Crystal	Symmetry	System	Method	Remark	Result
ScSbSeTe2	-	nanosheet	PBEsol	-	hole mass (harmonic mean over directions) 0.203 m_e
Ta2O5 (tantalum oxide)	Cmmm	uniaxially strained by +3% along [100]	PBEsol	-	hole mass (harmonic mean over directions) 2.248 m_e; energy relative to the unstrained cell 9.847 meV/atom; uniaxial stress, positive in tension 7.714 GPa
ordered Ge0.1Si0.9	I-4m2	uniaxially strained by -0.8% along [100]	GFN1-xTB (tight binding)	-	hole mass (harmonic mean over directions) 0.286 m_e; energy relative to the unstrained cell 0.541 meV/atom; uniaxial stress, positive in tension -0.983 GPa
ordered Sn1.5Ge1.5N4	C2	uniaxially strained by +1% along [100]	GLLB-SC	doubtful	hole mass (harmonic mean over directions) 1.867 m_e